Computed values

InSnBi(100) surface [I4mm, No. 107], thickness t = 5.4 Å by hybrid DFT (HSE06) (remark: doubtful) => density of states within about 0.2 eV of the Fermi level 0.373 states/eV per atom
Nb8Pd [Fmmm], (001) surface, 20.6 Å film by DFT (r2SCAN) => mean distance to the nearest neighbour 2.788 Å, distance between the film's outermost nuclei 18.29 Å, shortest distance between two atoms 2.731 Å
LiInSi2O6 [C2/c] by SevenNet-0 (machine-learned potential) => energy of formation -2.5 eV/atom
Y2Cu2O5(100) surface [C2/m, No. 12], thickness t = 22.9 Å by hybrid DFT (HSE06) => density of states within about 0.2 eV of the Fermi level 0.201 states/eV per atom
Zn2NBr(100) surface [Pna2_1, No. 33], thickness t = 12.4 Å by vdW-DF-cx (remark: doubtful: it includes the strain energy of another functional's geometry) => surface energy 1.0 J/m2
Li2TeS3 [P21/c], (001) surface, 11.5 Å film by DFT (r2SCAN) => ionization energy 5.7 eV
YCoRuGe2(100) surface [I-4m2, No. 119], thickness t = 6.1 Å by rev-vdW-DF2 => density of states within about 0.2 eV of the Fermi level 0.925 states/eV per atom
MoSn2O6(001) surface [P4_2/mnm, No. 136], thickness t = 19.4 Å by DFT (r2SCAN) => surface energy 0.6 J/m2
CuBiSF2(100) surface [Cmcm, No. 63], thickness t = 7.7 Å by DFT (PBEsol) => electron affinity 3.7 eV
stannite-type Cu2CdGeTe4 by B1WC (remark: doubtful) => calculated widest gap near the Fermi level 0.697 eV
Ge3P4 [P-43m, No. 215] by DFT (r2SCAN) => lattice constant a 5.225 Å
SnAs (tin monoarsenide), two-dimensional crystal by hybrid DFT (HSE06) => ionization energy 5.7 eV
LiSrBi(100) surface [Pnma, No. 62], thickness t = 8.1 Å by hybrid DFT (HSE06) (remark: doubtful: the cells may differ in a second way, such as a distortion that only some of them made, so their differences needn't come from the stated change) => calculated band gap 0.9 eV
CaNbO3 [R3c], Ag substituting for Ca, 1 in 6 by AM05 (remark: doubtful: it includes the strain energy of another functional's geometry) => substitution energy 4.1 eV
Ti3Ag2 [I4/mmm, No. 139], Zn atom occupying an Ag lattice site, substitution level 1/18 by DFT (r2SCAN) (remark: doubtful: the cells may differ in a second way, such as a distortion that only some of them made, so their differences needn't come from the stated change) => density of states within about 0.4 eV of the Fermi level 0.998 states/eV per atom
CuAlSeTe [Cc, No. 9] by PET-OMat-S (machine-learned potential) => volume 25 Å³/atom